Simulation summary

Ge, vanadium in an interstitial position, at the measured lattice, charge +1, spin 2, about Td symmetry, nucleus: Ge with 4 Ge at 2.45 to 2.51 Å and 1 V at 2.85 Å, 2.85 Å from the atom with the most spin, mean of 6 alike / r2SCAN on HSE06 geometries (remark: a mean over unlike nuclei or directions; the isotropic part lacks core polarization) / ⁷³Ge Fermi contact hyperfine interaction -0.27 MHz / uniaxial part (A∥ − A_iso)/2 of the Ge-73 hyperfine tensor -0.98 MHz